First-principles data

Crystal; Space group; Functional; V/N [Å³/atom]
ZnGeP; C2/m; r²SCAN; 19.5